Task: estimate the RPBE on rescaled r2SCAN geometries result for cleavage through a sheet of interstitial H in the (110) plane of Nb (Im-3m) (3.24 H per nm² or 1 per 4 primitive cells of the plane, neutral cell, cut between atomic planes 2.34 Å apart).
Answer: change in relaxed work of separation per H atom (bulk-to-surface segregation energy, negative if embrittling) -0.52 eV and relative shift of the relaxed separation work from the pure-crystal value -6.8 %

Task: estimate the HSE06 on r2SCAN geometries result for cleavage along a (100) plane decorated with H interstitials in monoclinic Ga$_{2}$O$_{3}$ (C2/m) (β-Ga2O3-type, lattice b < c < a, β = 104°, H at 11.29/nm² or 2 per primitive surface cell, charge-neutral, 1.83 Å gap at the cut, O-terminated top and bottom) (remark: not checked against measurements; the guests' form in the crystal is probably only metastable).
Answer: change in relaxed work of separation per H atom (bulk-to-surface segregation energy, negative if embrittling) -0.92 eV, relative shift of the relaxed separation work from the pure-crystal value -151.5 % and relaxed W$_{sep}$ (total for the two surfaces) -0.568 J m-2